Calculated properties

r2SCAN+rVV10 predicts that a bilayer of ZrSSe (Se-Zr-S from the bottom) on ZrSe2 in AbC BaC stacking (stacking written from the bottom layer up, anion sites capitalized, lattice mismatch fully accommodated by strain) (remark: not checked against measurements) has a relative stacking energy (AbC AcB set to zero) of 1.60 meV per unit cell, a perpendicular distance between facing atomic planes of neighbouring layers of 3.168 Å, an out-of-plane potential difference (top minus bottom, in vacuum) of 10.5 mV, an ω_shear (rigid layers) of 14.1 cm^-1, a layer-breathing mode (LBM) frequency for rigid layers of 32.4 cm^-1 and an interlayer electron transfer (bottom to top) of 1.85 ×10¹² cm⁻².
r2SCAN+rVV10 gives an antiparallel bilayer of CdI2-type ZnCl2 on PtS2 with its upper layer shifted 5/12 of the cell's long diagonal from AbC CbA stacking (lateral sites named A, B, C from below, anions in upper case, cations in lower case, layers strained to a common in-plane lattice, AbC AcB at 1/3) (remark: not checked against measurements) a relative stacking energy (AbC AcB set to zero) of 7.12 meV per unit cell, a perpendicular distance between facing atomic planes of neighbouring layers of 3.163 Å and an out-of-plane potential difference (top minus bottom, in vacuum) of 158.2 mV.
DFT (LDA) gives an antiparallel bilayer of GeI2 midway between AbC AcB and AbC BaC stacking (sites lettered from the bottom, anions in capitals) (remark: not checked against measurements) a relative stacking energy (AbC AcB set to zero) of 17.58 meV per unit cell and a perpendicular distance between facing atomic planes of neighbouring layers of 3.363 Å.
DFT (LDA) predicts that a bilayer of BiTeBr (Br-Bi-Te from the bottom) on BiTeBr (Te-Bi-Br from the bottom) in AbC CbA stacking (site order: bottom to top, uppercase = anion) (remark: not checked against measurements) has a relative stacking energy (AbC AcB set to zero) of 66.86 meV per unit cell and a perpendicular distance between facing atomic planes of neighbouring layers of 3.586 Å.
r2SCAN+rVV10 gives an antiparallel bilayer of CdI2-type ZnCl2 in AbC CbA stacking (site order: bottom to top, uppercase = anion) (remark: not checked against measurements) a relative stacking energy (AbC AcB set to zero) of 47.87 meV per unit cell and a perpendicular distance between facing atomic planes of neighbouring layers of 3.650 Å.
r2SCAN+rVV10 gives an upper-layer-shifted ZrSSe/ZrS2 bilayer, 5/6 of the long diagonal from AbC CbA, with ZrSSe on top ordered Se-Zr-S from the bottom (lateral sites named A, B, C from below, anions in upper case, cations in lower case, layers strained to a common in-plane lattice, AbC AcB at 1/3) (remark: not checked against measurements) a relative stacking energy (AbC AcB set to zero) of 40.04 meV per unit cell, a perpendicular distance between facing atomic planes of neighbouring layers of 3.409 Å and an out-of-plane potential difference (top minus bottom, in vacuum) of 61.6 mV.
HSE06-D3(BJ) on r2SCAN+rVV10 geometries gives an antiparallel bilayer of CdI2-type ZnBr2 on PtSe2 in AbC CbA stacking (stacking written from the bottom layer up, anion sites capitalized, lattice mismatch fully accommodated by strain) (remark: not checked against measurements; sensitive to the layer spacing, which this method didn't relax) a relative stacking energy (AbC AcB set to zero) of 96.15 meV per unit cell.
DFT (LDA) predicts that a HfSe2-supported SnSSe layer (S-Sn-Se bottom to top) in the registry halfway between AbC AcB and AbC BaC (stacking written from the bottom layer up, anion sites capitalized, lattice mismatch fully accommodated by strain) (remark: not checked against measurements; rough, as the gap is nearly or fully closed) has a relative stacking energy (AbC AcB set to zero) of 23.38 meV per unit cell, a perpendicular distance between facing atomic planes of neighbouring layers of 2.972 Å and an out-of-plane potential difference (top minus bottom, in vacuum) of 213.8 mV.
r2SCAN+rVV10 gives an antiparallel bilayer of CdI2-type CaBr2 with its upper layer shifted 5/12 of the cell's long diagonal from AbC CbA stacking (sites lettered from the bottom, anions in capitals, AbC AcB is at 1/3) (remark: not checked against measurements) a relative stacking energy (AbC AcB set to zero) of 8.87 meV per unit cell, a perpendicular distance between facing atomic planes of neighbouring layers of 3.240 Å and an out-of-plane potential difference (top minus bottom, in vacuum) of -23.4 mV.
HSE06-D3(BJ) on r2SCAN+rVV10 geometries predicts that a bilayer of ZrSSe (Se-Zr-S from the bottom) on ZrSSe (S-Zr-Se from the bottom) in AbC CbA stacking (site order: bottom to top, uppercase = anion) (remark: not checked against measurements; sensitive to the layer spacing, which this method didn't relax) has a relative stacking energy (AbC AcB set to zero) of 116.14 meV per unit cell.